First-principles data

HfCl4 adsorbed on a full inhibitor layer of bis(dimethylamino)dimethylsilane (bound by SiMe2(NMe2)2 + H* → SiC4H12N* + C2H7N; 1.7 per nm²) on amorphous HfO2 with 6.7 OH per 100 Å² of surface (1.19 nm² cell) was studied in transition-state theory on ωB97M-V//r2SCAN+rVV10 (remark: not checked against measurements; one patch of a glass that a learned potential made; with estimated vibrations), where its Arrhenius activation energy for molecular desorption (250 °C) equals 2.53 eV, its log10 of the first-order rate constant for molecular desorption in s⁻¹ at 150 °C equals -11.6, its log10 of the first-order rate constant for molecular desorption in s⁻¹ at 250 °C equals -5.8 and its log10 of the first-order rate constant for molecular desorption in s⁻¹ at 350 °C equals -1.9. Bis(ethylcyclopentadienyl)ruthenium adsorbed on a full inhibitor layer of HCOOH (bound by HCOOH + OH* → CHO2* + H2O; 4.1 per nm²), less one molecule per cell, on amorphous SiO2 with 4.1 OH per 100 Å² of surface (1.45 nm² cell) was studied in transition-state theory on optB88-vdW//r2SCAN+rVV10 (remark: not checked against measurements; one patch of a glass that a learned potential made; the slab has a lower form; with estimated vibrations), where its Arrhenius activation energy for molecular desorption (250 °C) equals 0.92 eV, its log10 of the first-order rate constant for molecular desorption in s⁻¹ at 150 °C equals 7.3, its log10 of the first-order rate constant for molecular desorption in s⁻¹ at 250 °C equals 9.4 and its log10 of the first-order rate constant for molecular desorption in s⁻¹ at 350 °C equals 10.8. Isopropoxodimethylaluminium adsorbed on a full inhibitor layer of (dimethylamino)trimethylsilane (bound by SiMe3(NMe2) → SiC5H14N* + ½ H2; 1.9 per nm²), less one molecule per cell, on clean (0001) facet of Ru (1.57 nm² cell) was studied in transition-state theory on optB88-vdW//r2SCAN+rVV10 (remark: not checked against measurements; with estimated vibrations), where its Arrhenius activation energy for molecular desorption (250 °C) equals 2.06 eV, its log10 of the first-order rate constant for molecular desorption in s⁻¹ at 150 °C equals -4.9, its log10 of the first-order rate constant for molecular desorption in s⁻¹ at 250 °C equals -0.2 and its log10 of the first-order rate constant for molecular desorption in s⁻¹ at 350 °C equals 3.0. MoO2Br2 adsorbed on a full inhibitor layer of acetic acid (bound by AcOH + NH2* → C2H3O2* + NH3; 4.3 per nm²), less one molecule per cell, on a-Si3N4 with 4.3 NH2/nm² and 4.3 NH/nm² (1.16 nm² cell) was studied in transition-state theory on rev-vdW-DF2//r2SCAN+rVV10 (remark: not checked against measurements; one patch of a glass that a learned potential made; the slab has a lower form; with estimated vibrations), where its Arrhenius activation energy for molecular desorption (400 °C) equals 1.07 eV, its log10 of the first-order rate constant for molecular desorption in s⁻¹ at 250 °C equals 7.5, its log10 of the first-order rate constant for molecular desorption in s⁻¹ at 400 °C equals 9.9 and its log10 of the first-order rate constant for molecular desorption in s⁻¹ at 550 °C equals 11.3.